Zr4Ir3Co in No. 6 / SevenNet-l3i5 (machine-learned potential) / atomic volume 18.1 Å³ per atom
Ti5MoC6 in No. 12 / r2SCAN / atomic volume 10.1 Å³ per atom
TaW3Mo4 in No. 71 / PET-OMat-S (machine-learned potential) / atomic volume 16.2 Å³ per atom
Ag4Zn2Ga5 in No. 12 / PBEsol / atomic volume 16.3 Å³ per atom
Al5P4As in No. 8 / MACE-MPA-0 (machine-learned potential) / atomic volume 21.1 Å³ per atom
CdIn2Sn6 in No. 71 / PBEsol / atomic volume 25.6 Å³ per atom
Ta4Cu3 in No. 191 / r²SCAN+SOC / atomic volume 15.1 Å³ per atom
Zr3Ru4Ga in No. 12 / PBEsol / atomic volume 16.0 Å³ per atom
Ni2Cu2Al3 in No. 160 / PBEsol / atomic volume 12.6 Å³ per atom
Ag2Cu3AuI8 in No. 5 / PBEsol / atomic volume 31.2 Å³ per atom
Be8Hf3Zr in Fmmm / r2SCAN / atomic volume 13.2 Å³ per atom
Sr2TiPtO6 in No. 87 / SevenNet-0+D3(BJ) (machine-learned potential) / atomic volume 12.2 Å³ per atom